gas-phase reaction GeMe3(OtBu) → GeMe2(OtBu) + Me by PBE0-D3(BJ) -> bond dissociation enthalpy at 298 K 321.9 kJ/mol, reaction entropy at 298 K and 1 bar 168 J/(mol K)